Q: What does DFT-r2SCAN give for tetragonal Ir₄EuB₄ in P4₂/n, tetragonal?
A: The real part of the dielectric constant at a wavelength of 633 nm is 9.6 and the imaginary permittivity ε″ at 633 nm is 16.